Computed values

antipolar orthorhombic (Pbca) ZrO2 with Lu on 6.25% of the cation sites and compensating vacancies on 1.56% of the O sites, clamped to the polar phase's (111) plane at +2% biaxial strain, in its own lowest orientation, one quasi-random Zr30Lu2O63 cell | r2SCAN+rVV10 (remark: not checked against measurements) | pseudocubic lattice parameter, shortest axis: 5.093 Å | second-longest pseudocubic lattice parameter: 5.149 Å | length of the longest pseudocubic cell edge: 5.303 Å
tetragonal (P42/nmc) Hf0.5Zr0.5O2 with Al on 3.12% of the cation sites, Gd on 3.12% of the cation sites and compensating vacancies on 1.56% of the O sites, stress-free, one quasi-random Hf15Zr15AlGdO63 cell | r2SCAN (remark: not checked against measurements) | pseudocubic lattice parameter, shortest axis: 5.087 Å | second-longest pseudocubic lattice parameter: 5.089 Å | length of the longest pseudocubic cell edge: 5.211 Å
P21/c Hf0.5Zr0.5O2 with 12.5% of the cations replaced by Al and 6.25% by Mo, stress-free, one quasi-random Hf13Zr13Al4Mo2O64 cell | r2SCAN+rVV10 (remark: not checked against measurements) | pseudocubic lattice parameter, shortest axis: 5.071 Å | second-longest pseudocubic lattice parameter: 5.088 Å | length of the longest pseudocubic cell edge: 5.320 Å
tetragonal P42/nmc HfO2 with Sr and Nb substituting 6.25% and 12.5% of the cations, respectively, stress-free, one quasi-random Hf26Nb4Sr2O64 cell | r2SCAN (remark: not checked against measurements; the tetragonal cell is distorted, and is tetragonal only on average) | pseudocubic lattice parameter, shortest axis: 5.080 Å | second-longest pseudocubic lattice parameter: 5.106 Å | length of the longest pseudocubic cell edge: 5.327 Å
P21/c-phase Hf0.5Zr0.5O2 with 6.25% of the cation sites taken by La and 3.12% of the anion sites taken by Cl, stress-free, one quasi-random Hf15Zr15La2O62Cl2 cell | PBEsol (remark: not checked against measurements) | pseudocubic lattice parameter, shortest axis: 5.155 Å | second-longest pseudocubic lattice parameter: 5.283 Å | length of the longest pseudocubic cell edge: 5.284 Å
antipolar orthorhombic Pbca HfO2 with 3.12% uncompensated O vacancies on the O sites, clamped to the polar phase's (111) plane at +2% biaxial strain, in its own lowest orientation, Hf32O62 cell | PBEsol (remark: not checked against measurements) | pseudocubic lattice parameter, shortest axis: 5.045 Å | second-longest pseudocubic lattice parameter: 5.063 Å | length of the longest pseudocubic cell edge: 5.264 Å
antipolar o-HfO2 (Pbca) with 6.25% of cation sites occupied by Sc and 3.12% by Mo, stress-free, one quasi-random Hf29Sc2MoO64 cell | PBEsol (remark: not checked against measurements) | pseudocubic lattice parameter, shortest axis: 4.981 Å | second-longest pseudocubic lattice parameter: 5.040 Å | length of the longest pseudocubic cell edge: 5.209 Å
antipolar o-HfO2 (Pbca) with 6.25% of cation sites occupied by Y and 6.25% by V, stress-free, one quasi-random Hf28Y2V2O64 cell | LDA (remark: not checked against measurements) | pseudocubic lattice parameter, shortest axis: 4.944 Å | second-longest pseudocubic lattice parameter: 5.001 Å | length of the longest pseudocubic cell edge: 5.167 Å
tetragonal (P42/nmc) ZrO2 with Al on 12.5% of the cation sites and Mo on 6.25% of the cation sites, stress-free, one quasi-random Zr26Al4Mo2O64 cell | LDA (remark: not checked against measurements; the tetragonal cell is distorted, and is tetragonal only on average) | pseudocubic lattice parameter, shortest axis: 4.993 Å
polar orthorhombic (Pca21) HfO2 with Ti on 6.25% of the cation sites, clamped to the polar phase's (001) plane at +2% biaxial strain, in its own lowest orientation, one quasi-random Hf30Ti2O64 cell | PBEsol (remark: not checked against measurements) | pseudocubic lattice parameter, shortest axis: 4.948 Å | second-longest pseudocubic lattice parameter: 5.098 Å | length of the longest pseudocubic cell edge: 5.323 Å
Sn-doped polar orthorhombic Hf0.5Zr0.5O2 (Pca2₁) with Sn on 6.25% of cation sites, clamped to the polar phase's (111) plane at 0% biaxial strain, in its own lowest orientation, one quasi-random Hf15Zr15Sn2O64 cell | PBEsol (remark: not checked against measurements) | pseudocubic lattice parameter, shortest axis: 5.031 Å | second-longest pseudocubic lattice parameter: 5.057 Å | length of the longest pseudocubic cell edge: 5.250 Å
Pca2₁ Hf0.5Zr0.5O2, clamped to the polar phase's (101) plane at +2% biaxial strain, in its own lowest orientation, one quasi-random Hf16Zr16O64 cell | PBEsol (remark: not checked against measurements) | pseudocubic lattice parameter, shortest axis: 5.064 Å | second-longest pseudocubic lattice parameter: 5.135 Å | length of the longest pseudocubic cell edge: 5.250 Å
polar orthorhombic (Pca21) ZrO2 with Er on 6.25% of the cation sites and compensating vacancies on 1.56% of the O sites, clamped to the polar phase's (001) plane at +2% biaxial strain, in its own lowest orientation, one quasi-random Zr30Er2O63 cell | r2SCAN+rVV10 (remark: not checked against measurements) | pseudocubic lattice parameter, shortest axis: 5.016 Å | second-longest pseudocubic lattice parameter: 5.177 Å | length of the longest pseudocubic cell edge: 5.385 Å
antipolar orthorhombic (Pbca) Hf0.5Zr0.5O2 doped with 3.12 cat.% Sr, charge-compensated by oxygen vacancies on 1.56% of the O sites, clamped to the polar phase's (001) plane at 0% biaxial strain, in its own lowest orientation, one quasi-random Zr16Hf15SrO63 cell | LDA (remark: not checked against measurements) | pseudocubic lattice parameter, shortest axis: 5.003 Å | second-longest pseudocubic lattice parameter: 5.032 Å | length of the longest pseudocubic cell edge: 5.207 Å
Ho-doped monoclinic ZrO2 (P21/c) with Ho on 12.5% of cation sites and charge-compensating vacancies on 3.12% of O sites, stress-free, one quasi-random Zr28Ho4O62 cell | HSE06 (remark: not checked against measurements) | pseudocubic lattice parameter, shortest axis: 5.193 Å | second-longest pseudocubic lattice parameter: 5.222 Å | length of the longest pseudocubic cell edge: 5.345 Å
antipolar orthorhombic (Pbca) HfO2 with Al on 6.25% of the cation sites and Nb on 6.25% of the cation sites, clamped to the polar phase's (001) plane at 0% biaxial strain, in its own lowest orientation, one quasi-random Hf28Al2Nb2O64 cell | PBEsol (remark: not checked against measurements) | pseudocubic lattice parameter, shortest axis: 4.980 Å | second-longest pseudocubic lattice parameter: 5.002 Å | length of the longest pseudocubic cell edge: 5.230 Å
antipolar orthorhombic (Pbca) ZrO2 doped with 6.25 cat.% K, charge-compensated by oxygen vacancies on 4.69% of the O sites, stress-free, one quasi-random Zr30K2O61 cell | LDA (remark: not checked against measurements) | pseudocubic lattice parameter, shortest axis: 4.973 Å | second-longest pseudocubic lattice parameter: 5.094 Å | length of the longest pseudocubic cell edge: 5.224 Å
antipolar orthorhombic Pbca Hf0.5Zr0.5O2 with 1.56% uncompensated O vacancies on the O sites, clamped to the polar phase's (111) plane at +2% biaxial strain, in its own lowest orientation, one quasi-random Hf16Zr16O63 cell | r2SCAN+rVV10 (remark: not checked against measurements) | pseudocubic lattice parameter, shortest axis: 5.066 Å | second-longest pseudocubic lattice parameter: 5.095 Å | length of the longest pseudocubic cell edge: 5.286 Å
polar o-HfO2 with 12.5% of the cations replaced by La and 3.12% of the O sites left vacant as compensation, clamped to the polar phase's (001) plane at -2% biaxial strain, in its own lowest orientation, one quasi-random Hf28La4O62 cell | r2SCAN+rVV10 (remark: not checked against measurements) | pseudocubic lattice parameter, shortest axis: 4.992 Å | second-longest pseudocubic lattice parameter: 5.163 Å | length of the longest pseudocubic cell edge: 5.312 Å
antipolar orthorhombic (Pbca) Hf0.5Zr0.5O2 doped with 18.8 cat.% Cr, charge-compensated by oxygen vacancies on 4.69% of the O sites, stress-free, one quasi-random Hf13Zr13Cr6O61 cell | PBEsol (remark: not checked against measurements) | pseudocubic lattice parameter, shortest axis: 4.974 Å | second-longest pseudocubic lattice parameter: 5.035 Å | length of the longest pseudocubic cell edge: 5.169 Å
polar o-HfO2 with 6.25% of the cations replaced by La and 1.56% of the O sites left vacant as compensation, clamped to the polar phase's (111) plane at -2% biaxial strain, in its own lowest orientation, one quasi-random Hf30La2O63 cell | r2SCAN (remark: not checked against measurements) | pseudocubic lattice parameter, shortest axis: 5.044 Å | second-longest pseudocubic lattice parameter: 5.082 Å | length of the longest pseudocubic cell edge: 5.238 Å
cation–anion co-doped tetragonal Hf0.5Zr0.5O2 (P42/nmc) with Sc on 6.25% of cation sites and H on 3.12% of anion sites, stress-free, one quasi-random Hf15Zr15Sc2O62H2 cell | r2SCAN (remark: not checked against measurements) | pseudocubic lattice parameter, shortest axis: 5.072 Å | second-longest pseudocubic lattice parameter: 5.072 Å | length of the longest pseudocubic cell edge: 5.205 Å
t-ZrO2:Tb (P42/nmc) with 18.8% Tb on the cation sublattice and 4.69% charge-compensating V_O on the O sublattice, stress-free, one quasi-random Zr26Tb6O61 cell | r2SCAN (remark: not checked against measurements; the tetragonal cell has distorted in this method; nearer to cubic than to tetragonal) | pseudocubic lattice parameter, shortest axis: 5.167 Å | second-longest pseudocubic lattice parameter: 5.173 Å | length of the longest pseudocubic cell edge: 5.174 Å
polar orthorhombic (Pca21) HfO2 with Sc on 6.25% of the cation sites and compensating vacancies on 1.56% of the O sites, clamped to the polar phase's (001) plane at -2% biaxial strain, in its own lowest orientation, one quasi-random Hf30Sc2O63 cell | r2SCAN+rVV10 (remark: not checked against measurements) | pseudocubic lattice parameter, shortest axis: 4.918 Å | second-longest pseudocubic lattice parameter: 5.120 Å | length of the longest pseudocubic cell edge: 5.247 Å